First-principles data

## triclinic SnMnCs2Te4 [No. 2]
PBEsol results
largest local spin magnetic moment μ_spin: 4.236 μ_B

## (100) tetragonal IrCs2ClBr5 surface [No. 107], 14.7 Å thick
r²SCAN+D3(BJ)-ATM results
largest local spin magnetic moment μ_spin: 0.641 μ_B

## monoclinic nickel metaborate [No. 15]
TASK results
remark: not the ground state
largest local spin magnetic moment μ_spin: 1.754 μ_B

## orthorhombic thallium manganese chloride [No. 62]
HSE12s results
largest local spin magnetic moment μ_spin: 4.629 μ_B
expt.: TlMnCl3 (phase not stated): ordered moment 4.7 μB (for Mn, 4.2 K, neutron diffraction)

## rhombohedral KNbO3 [R3m], Ni substituting for Nb, 25% Ni
mBEEF results
largest local spin magnetic moment μ_spin: 0.113 μ_B

## PtNi2F8, thin (001)-oriented layer, about 8 Å thick, orientation given in the ordered crystal's axes, with chlorine in place of the outermost fluorine
HISS results
largest local spin magnetic moment μ_spin: 1.792 μ_B

## CrAuF6 [R-3]
PBEsol+U results
largest local spin magnetic moment μ_spin: 2.569 μ_B

## (11-20) trigonal RhBaTeO6 surface [No. 149], 5.2 Å thick
PBEsol results
largest local spin magnetic moment μ_spin: 0.434 μ_B

## stannite MnCu2GeSe4
HSE06 results
largest local spin magnetic moment μ_spin: 4.516 μ_B

## orthorhombic ordered Ba0.5Sr0.5RuO3 [No. 44]
HSE06 results
largest local spin magnetic moment μ_spin: 1.431 μ_B

## W2MoVTe8 [P3m1]
PBEsol results
remark: doubtful: the moment doesn't fit the electron count, so bands are partly filled on this k-mesh
largest local spin magnetic moment μ_spin: 1.201 μ_B

## rhombohedral SnSb2Te4 [No. 166], vanadium-on-Sb substitution, substitution level 1/8
PBEsol results
largest local spin magnetic moment μ_spin: 2.807 μ_B

## CoZnSnO4 [Imma]
r²SCAN results
largest local spin magnetic moment μ_spin: 2.625 μ_B

## monoclinic copper metasilicate [No. 11]
MVS results
remark: not the ground state
largest local spin magnetic moment μ_spin: 0.665 μ_B

## Sn2Nb2O7 [C2/m], Ga substituting for Sn, 25% Ga
AK13 results
remark: doubtful: differences from other cells or methods may come from unequal k-meshes, smearings or other settings
largest local spin magnetic moment μ_spin: 0.498 μ_B

## (0001) hexagonal plutonium trichloride surface [No. 176], 8.3 Å thick
MS0 results
largest local spin magnetic moment μ_spin: 5.056 μ_B